Computed values

Pd7In [I4/mmm] ([100] axis strained uniaxially by +1%) was studied in GFN1-xTB (tight binding), where its elastic strain energy equals 0.393 meV/atom and its stress along the uniaxial loading direction (positive for tension) equals 0.450 GPa. Within DFT-r2SCAN, AgSnGaF6 [P312] ((11-20)-plane biaxial strain: -3%) is found to have a lattice parameter a of 5.654 angstrom, a cell parameter along the c axis of 4.692 angstrom, a ρ of 5.044 g/cc, a mean nearest-neighbour distance of 1.989 angstrom, a shortest center-to-vertex distance in the Ga coordination polyhedron of 1.863 angstrom and a first-shell Ga bond distance (max.) of 1.952 angstrom. Within DFT-r2SCAN, Sc4RhIn [P4/mmm] (on the lattice of Hf4RhIn) is found to have a net spin moment of 0.4 Bohr magnetons per atom. ordered Hf0.5Ti0.5SeTe [P-3m1] ([11-20] axis strained uniaxially by +0.5%) was studied in rVV10, where its mean atomic volume equals 27 Å3/atom. MgGaAlSeS2Te [P1] ((001)-plane biaxial strain: +0.8%) was studied in DFT-r2SCAN, where its mean atomic volume equals 26 Å3/atom. Within DFT-HSE06, ScMn5 [F-43m] (remark: not the ground state; doubtful) is found to have a Hill-averaged shear modulus G_H of 31.41 GPa, a Hill-averaged Young's modulus of 78.79 GPa, an elastic stiffness coefficient c11 of 99.25 GPa, an elastic stiffness coefficient c12 of 30.51 GPa, an elastic stiffness coefficient c44 of 29.58 GPa and a Poisson's ratio ν_H in the Hill approximation of 0.254. NaCdPSe4 [I-4] was studied in HSE06+BSE, where its electron–hole binding energy of the lowest direct excitonic state equals 0.889 eV. Within DFT-PBEsol, Ir2AgAuSn8 [I4/mmm] ([001]–[100] shear strain: +4.5%) is found to have a density of states within about 0.4 eV of the Fermi energy of 0.431 states/eV per atom, an elastic strain energy of 3.316 meV/atom and a τ_shear of 1.019 GPa. LaCo2NiCu2 [Cccm] was studied in PBEsol+DMFT, where its theoretical band gap E_g equals 0.0 eV. tetragonal PbTiO3 [P4mm] ((110)-plane biaxial strain: +2%) was studied in DFT-r2SCAN, where its elastic strain energy equals 6.039 meV/atom and its average of the two in-plane principal stresses (tension taken as positive) equals 3.530 GPa. Within DFT (LDA), Ge2P2Te5 [P-3m1] is found to have an elastic stiffness coefficient c44 of 39.58 GPa and a Poisson's ratio ν_H in the Hill approximation of 0.214. Within TM, LiMgPtAs [F-43m] (using the LiMgPtSb cell parameters) is found to have a density of states within about 0.2 eV of the Fermi energy of 0.172 states/eV per atom and a ⟨v_F⟩ of 5.969 10⁵ m/s.